Computed values

SG4 gives trigonal Ge1 Se11 Ta6 [P3, trigonal] (well-separated dopants) (remark: doubtful: it includes the strain energy of another functional's geometry) an E_int of the pair (< 0 for attraction) of -0.454 eV.
r²SCAN predicts that orthorhombic Y2Cu4Al3Ga intermetallic [Amm2, orthorhombic] has a cell volume per atom of 17.2 Å3/atom.
TM gives tetragonal HfZr6N7 (hafnium zirconium nitride) [I4/mmm, tetragonal] a density of states N(E) averaged over approximately EF ± 0.4 eV of 0.325 states/eV per atom.
mBJ predicts that tantalum on the nickel site (Ta_Ni) in 2H-BaNiO3 [P63/mmc, hexagonal] (sublattice concentration 1/6) has a cell spin magnetic moment of 1 μ_B and a maximum spin magnetic moment on a single atom of 0.754 μ_B.
WC predicts that the (010) facet of orthorhombic ZrRuIn intermetallic [Cmcm, orthorhombic] (t_film = 11.8 Å) has a density of states N(E) averaged over approximately EF ± 0.2 eV of 0.839 states/eV per atom.
r²SCAN gives BiIn3S6 [P21/m] an enthalpy of formation of -0.68 eV per atom.
GW (G0W0 from r²SCAN) predicts that selenium on the nitrogen site (Se_N) (2-fold site) in orthorhombic CaN6 (calcium nitride) [Fddd, orthorhombic] (sublattice concentration 1/36) has a theoretical largest eigenvalue gap in the neighborhood of the Fermi level of 3.042 eV and a theoretical gap between the highest occupied and lowest unoccupied levels of 3.042 eV.
HSE06 predicts that a neutral vacancy on the copper sublattice (V_Cu) in cubic Ta3Cu intermetallic [Pm-3n, cubic] (32-atom simulation cell) has a density of states N(E) averaged over approximately EF ± 0.4 eV of 0.956 states/eV per atom.
MACE-MPA-0 (machine-learned potential) predicts that monoclinic HfCr3Zn2N2 (hafnium chromium zinc nitride) [Cm, monoclinic] has a polycrystalline transverse sound velocity of 2.810 km/s and a θD from the mean sound velocity of 406.6 K.
HSE06 predicts that the (100) facet of triclinic Au4InSi (gold indium silicide) [P-1, triclinic] (t_film = 8.9 Å) (remark: doubtful: the cells may differ in a second way, such as a distortion that only some of them made, so their differences needn't come from the stated change) has a vacuum work function of 4.72 eV.
r²SCAN predicts that the (001) facet of tetragonal YCo4Sn6 intermetallic [I-42m, tetragonal] (t_film = 4.6 Å) has a vacuum work function of 4.64 eV.
r²SCAN predicts that selenium on the copper site (Se_Cu) in stannite Cu2ZnSiTe4 (sublattice concentration 1/10) (remark: doubtful: a label or description may not fit the structure that was computed) has an average nearest-neighbor distance at the 4-coordinate dopant site of 2.847 Å.
r²SCAN gives orthorhombic Hf3Co3Ga intermetallic [Cmcm, orthorhombic] a lattice constant a of 3.954 Å, a lattice parameter b of 9.084 Å and a c-axis length of 12.05 Å.
r²SCAN+SOC gives a neutral vacancy on the lanthanum sublattice (V_La) (10-fold site) in monoclinic La5Pd5Zn2 intermetallic [C2/m, monoclinic] (36-atom simulation cell) a density of states N(E) averaged over approximately EF ± 0.4 eV of 0.665 states/eV per atom.
HSE06 gives the (11-20) facet of trigonal Co2AuCu3Sn6 intermetallic [P312, trigonal] (t_film = 3.5 Å) a density of states N(E) averaged over approximately EF ± 0.2 eV of 0.395 states/eV per atom.
r²SCAN predicts that the (100) surface of TaWN [P4/nmm] (9.2 Å film) has a density of states N(E) averaged over approximately EF ± 0.2 eV of 0.497 states/eV per atom.